[RPBE] Ni4Ga4Sn (No. 129), (001)-oriented surface, slab: large: energy of adsorption of NH3 (GGA-RPBE) = -0.27 eV
[RPBE] TiRu4Ga5 (Cmmm), (100) surface, slab: large: energy of adsorption of NH3 (GGA-RPBE) = -0.25 eV